First-principles data

| Formula | Space group | Functional | Volume per atom [Å³ per atom] |
|---|---|---|---|
| PbTi$_{2}$SnO$_{6}$ | P4/mmm | LDA+U | 11.9 |